DFT results

* Pb1 S2 Ta1(11-20) surface [P63/mmc], thickness t = 6.8 Å: DFT (PBE) work function 4.08 eV
* Ga2Al2N3As [P3m1], neutral Al-on-As antisite, 32-atom cell, from the pure elements: DFT (PBEsol) (remark: doubtful: it includes the strain energy of another functional's geometry) E_form -0.17 eV